Computed values

MVS gives TiWMn4 [P-3m1] an average DOS within approximately ±0.4 eV of the Fermi level of 1.267 states/eV per atom.
HSE06 hybrid DFT predicts that Ti6Nb3FeRu2 [Cmmm] (-4.5% uniaxial strain along [100]) has a volume of 15.5 Å^3/atom.
DFT-LDA gives Ta3W2 [C2/m] an average DOS within approximately ±0.2 eV of the Fermi level of 0.822 states/eV per atom.
HSE06 hybrid DFT predicts that CaAg6Sb2 [P4/mmm] has a compression modulus of 59 GPa.
r2SCAN+D3(BJ) gives triclinic C₈H₂₀Cu₂I₂N₄S₄ [No. 2] (+1.5% (010) biaxial strain) a theoretical band-gap energy of 2.20 eV.
DFT-LDA predicts that rhombohedral BaMgC₂N₄ [No. 166] has a theoretical direct gap E_g,dir of 2.393 eV.
GGA-PBEsol gives rhombohedral Cs₂FeSe₂O₆ [No. 166] a net spin moment of 0.36 μB/atom.
SOGGA predicts that monoclinic Ga₂Al₆N₆AsP [No. 8] (uniaxially strained by +3% along [100]) has a volume of 13.1 Å^3/atom.
MACE-MPA-0 (machine-learned potential) gives Ti2In [Cmcm] (remark: without LO-TO splitting) a maximum zone-center phonon frequency (no LO-TO splitting) of 221 cm-1.
r2SCAN meta-GGA gives monoclinic PtRu₂NiGe₄ [No. 6] a volume of 14.9 Å^3/atom.
PET-OMAD-S (machine-learned potential) gives orthorhombic Sr₄MgZn₃ [No. 65] a ΔE relative to the P4/mmm configuration of -10.11 meV/atom.
r2SCAN meta-GGA predicts that cubic iron [No. 225] (+3.6% shear deformation between [001] and [110]) has an average DOS within approximately ±0.2 eV of the Fermi level of 0.769 states/eV per atom, an avg. Fermi velocity v_F of 4.049 10⁵ m/s, a spin polarization ratio near the Fermi energy of -65.86 %, a largest local spin magnetic moment μ_spin of 2.537 Bohr magnetons and a ΔE vs. the undeformed cell of 296.5 meV/atom. Experiment gives unstrained Fe (fcc, Fm-3m) an ordered moment of 0.7 μB (for Fe, metastable fcc phase).
HSE06 hybrid DFT gives orthorhombic IrBiTe [No. 31] an average DOS within approximately ±0.2 eV of the Fermi level of 0.064 states/eV per atom.
r2SCAN+D3(BJ) gives Br [P21/c] a theoretical band-gap energy of 1.53 eV.
GGA-PBEsol predicts that monoclinic SrSn₂NiF₈ [No. 10] has a reciprocal of the direction-averaged inverse hole effective mass of 1.228 m_e and a largest local spin magnetic moment μ_spin of 1.642 Bohr magnetons.
GGA-PBEsol gives monoclinic La₄Pt₂Pd₂As₃P [No. 5] a volume of 21.4 Å^3/atom.
r2SCAN meta-GGA predicts that rhombohedral La₂CdPtO₆ [No. 148] (uniaxially strained by +2.4% along [1-100], zero transverse strain) has a ΔE vs. the undeformed cell of 4.953 meV/atom and a uniaxial normal stress (compression negative) of 5.099 GPa.
optB86b-vdW predicts that orthorhombic Sr₂CaBi₂ [No. 36] has a theoretical band-gap energy of 0.29 eV.
HSE06 hybrid DFT gives tetragonal TaIr₂Al₅ [No. 139] a min. optical phonon freq. at Γ (imag. as negative) of 98.29 cm-1.
OFR2 predicts that orthorhombic LuScNb₂Si₂ [No. 46] (remark: doubtful: it includes the strain energy of another functional's geometry) has a ΔE relative to the P4mm configuration of -3.919 meV/atom.
GGA-PBEsol gives tetragonal Mg₄Se₂STe [No. 121] an E_form of -1.15 eV atom⁻¹.
r2SCAN meta-GGA gives rhombohedral In₄C₃ [No. 166] (uniaxially strained by +3% along [11-20]) a volume of 17.2 Å^3/atom.
rev-vdW-DF2 predicts that triclinic AlS₂ [No. 2] (in the GaS₂ lattice) has a Voigt–Reuss–Hill shear modulus of 14.97 GPa, a Young's modulus (Voigt–Reuss–Hill average) of 36.89 GPa and a Poisson's ratio (Hill) of 0.233.
SevenNet-0 (machine-learned potential) gives tetragonal Sr₃In₂O₅Se [No. 123] an E_form of -2.05 eV atom⁻¹.